- second transition state of F⁻ attack on the SiGe model cluster Ge(SiH₃)(OH)F-SiH₃ in aqueous solution (Ge–Si cleavage pathway), 3 further explicit waters, etchant at 1 mol/L, associative path; at this point: Ge-O forms and Ge-Si breaks: B3LYP-D4/C-PCM d(Ge–Si) for the bond to the leaving group 3.532 Å, imaginary frequency (absolute value) 64 cm^-1, Ge···O distance for the bond being formed 2.683 Å, angle between the forming bond and the leaving-group bond 101 degrees
- a rearranged form of amorphous Ta2O5 with OH, after adsorbing 1.6 HCl per nm², 1.27 nm² cell: HSE06//r²SCAN+rVV10 (remark: one patch of a glass that a learned potential made; the starting surface has a lower form) valence band maximum of the slab's upper half relative to vacuum -8.27 eV, vacuum-referenced CBM projected on the upper half of the slab -3.54 eV
- adsorbate-free anatase TiO₂(101), ordered monolayer of the carboxylic acid C13H23F3O2 (R-COOH → RCOO* + H*, R = 12,12,12-trifluorododecyl, H* on a surface anion), 1-molecule cell, 2.58 molecules/nm²: BEEF-vdW on rev-vdW-DF2 geometries (remark: this kind of calculation missed its lab check; such changes were mostly too negative) coating-induced vacuum level shift without band bending -0.83 eV
- amorphous In-Zn oxide (In:Zn = 2:1), In atom (bonded to 6 O at 2.14 to 2.26 Å), defect-free, quenched sample 3: r2SCAN meta-GGA (remark: such values missed their lab check, which had only other elements; a learned potential made the glass) ¹¹⁵In quadrupolar coupling constant C_Q 149 MHz, asymmetry ηQ of the quadrupole coupling tensor 0.63
- near-interface H interstitial in SiO₂/Ge(001), 7.2 Å into Ge from interface 2, 2 Ge bonds at q = +1, 1 Ge bonds at q = -1: HSE06 hybrid DFT (remark: one site in one model; a metastable level; this method missed its lab check) charge transition level above the Ge VBM for +1 → 0, at the fixed geometry of the initial charge state 0.53 eV, E_relax after vertical transition (+1 → 0) 0.07 eV, charge transition level above the Ge VBM for 0 → +1, at the fixed geometry of the initial charge state 0.39 eV, E_relax after vertical transition (0 → +1) 0.07 eV, ΔQ (+1/0) 1.9 amu^½ Å
- bare W(110) surface, band of the antisymmetric W-C stretch of C bonded to O and three W (one mode per cell) at the reacting site after the step Ru(dmbd)(CO)3 → Ru(dmbd)(CO)2* + CO* (dmbd = 2,3-dimethylbutadiene), 1.1 nm² per periodic cell: r²SCAN+rVV10 (remark: the product may have lower forms) avg. bond length (stretching bonds) 2.076 Å, k∥ (Cartesian, interatomic, along the bond) 11.3 eV/Å², contribution of the assigned motion to the band 53 %
- bare Ir(111), ordered monolayer of the phosphonic acid C6H2F5O3P (R-PO(OH)2 → RPO3H* + ½ H2, R = pentafluorophenyl), 3.93 molecules per nm², 2 per cell: rev-vdW-DF2 (remark: not checked against measurements; a thicker slab probably binds a little more strongly) average reaction energy per adsorbate (uncoated surface and gas as reference, negative = favourable) -1.68 eV, energy change per unit area on reaction of the gas with the uncoated surface (negative if energy is released) -6.6 eV/nm²
- bare β-Mo₂N-type tetragonal W₂N(001), ordered monolayer of the amine C6H7N (R-NH2 → RNH2*, R = phenyl), 2-molecule cell, 3.64 molecules/nm²: r²SCAN+rVV10 on rev-vdW-DF2 geometries (remark: not checked against measurements) φ (uncoated substrate) 3.92 eV